## Ba8CaSe3Te6 [P31m]
rev-vdW-DF2 results
remark: doubtful: it includes the strain energy of another functional's geometry
mixing energy relative to Ca3SeTe2 and Ba3SeTe2 in the P-3m1 structure: 20.78 meV per atom

## Ba4Ca5Se3Te6 [C2]
r2SCAN0 results
remark: doubtful: it includes the strain energy of another functional's geometry
mixing energy relative to Ca3SeTe2 and Ba3SeTe2 in the P-3m1 structure: 51.22 meV per atom